Compound & Space group & Case & Functional & Remark & Result \\
\hline
Rb3KCu2Sb2 (rubidium potassium copper antimonide) & Pm & uniaxial [100] strain of -3.6% & TASK & - & calculated Eg (direct) 1.851 eV \\
BaZnCd6 intermetallic & P4/mmm & - & PET-MAD-S 1.6 (machine-learned potential) & - & enthalpy of formation -0.18 eV atom⁻¹ \\
NiPd2Sn4 & Cm & -4.5% biaxial strain in the (010) plane, other dimensions held & r2SCAN meta-GGA & - & mean nearest-neighbor separation 2.605 Å; shortest Ni nearest-neighbour distance 2.595 Å; longest center-to-vertex distance in the Ni coordination polyhedron 2.729 Å \\
CaInZnSi2 (calcium indium zinc silicide) & I-4m2 & - & SCAN & doubtful: it includes the strain energy of another functional's geometry & enthalpy of formation -0.10 eV atom⁻¹ \\